Computed values

a-HfO2/a-SiO2 stack, O atom (bonded to 3 Hf at 1.97 to 2.09 Å; 3.8 Å from the defect's centre; 3.2 Å into the amorphous HfO2 from the other interface) at an O vacancy (charge +1; spin moment 1 μB; 5.5 Å into the amorphous HfO2 from the interface) in a stack / hybrid DFT (HSE06) (remark: one small model of the interface) / IAO partial charge on O in the ground state: -0.68 e